We ran HSE06 on Ag3AsSe4 in P-43m (-2.4% biaxial strain in the (111) plane, other dimensions held) (remark: without LO-TO splitting) and found that its maximum zone-center phonon frequency (no LO-TO splitting) is 277 cm-1. When In$_{2}$GaAsSb$_{2}$ in P3m1 (biaxially strained by +1.5% in the (0001) plane) is calculated with r2SCAN (remark: without LO-TO splitting), the maximum zone-center phonon frequency (no LO-TO splitting) is 214 cm-1. We ran SevenNet-l3i5 (machine-learned potential) on Bi4S3O4 in Amm2 (remark: without LO-TO splitting) and found that its maximum zone-center phonon frequency (no LO-TO splitting) is 469 cm-1. When GaSCl in P2$_{1}$/m is calculated with LDA (remark: without LO-TO splitting), the maximum zone-center phonon frequency (no LO-TO splitting) is 452 cm-1.